Sr2InNbO6 [P21/c], Zr substitutional on Nb, substitution level 1/4 | MACE-MPA-0 (machine-learned potential) | substitution energy E_sub: -0.37 eV
Co2ZrGe2 (100) surface [I4/mmm], film thickness 5.7 Å | DFT-r2SCAN | surface energy γ: 2.29 J/m²
RbCoBiCl6 (11-20) surface [P312], film thickness 6.7 Å | PBEsol+DMFT | maximum dynamically screened moment of a d shell in the paramagnetic state: 2.884 μB | largest instantaneous d-shell moment m_inst: 2.905 μB
Cd4ZnS5 [Imm2] | DFT-HSE06 | calculated minimum direct band gap: 2.262 eV
Ba2SrHf2O7 [I4/mmm], Ca substitutional on Ba, substitution level 1/4 | DFT-r2SCAN | a: 4.131 Å | c-axis length: 21.38 Å | mean distance between the dopant and its 9 nearest neighbours: 2.788 Å | per-atom volume change ΔV/V_0: -2.108 %
CoPt3CuNi3 [C2] | DFT-PBEsol (remark: doubtful: it relaxed to a cell whose proportions differ from the given one's by over 8%) | volume: 12.4 Å³/atom
NaCuF3 (sodium copper trifluoride) [Pnma], (100) facet, film thickness 11.1 Å | TASK | VBM depth below vacuum: 6.37 eV
orthorhombic silicon disulfide, Cu substitutional on Si, substitution level 1/12 | HSE06+D3(BJ) (remark: doubtful: it includes the strain energy of another functional's geometry) | substitution energy E_sub: 4.88 eV
Fe3Al (triiron aluminide) [P63/mmc], (0001) facet, film thickness 10.3 Å | MGGAC | work function Φ: 4.94 eV
Ba3Sn2BiO9 [P-3m1], neutral Ba-site vacancy (site 2 of 2), vs. pure elements, 30 atoms/cell | DFT-PBEsol | defect formation enthalpy ΔH_f: 7.63 eV
MgZrTiO5 [Cmc21] | DFT-r2SCAN | a: 3.817 Å | b-axis length: 10.04 Å | c-axis length: 10.33 Å
Pb4Hf2Ti2SeO11 [P1], intermediate pair | DFT-PBEsol | energy of the pair relative to the two isolated defects: -1.040 eV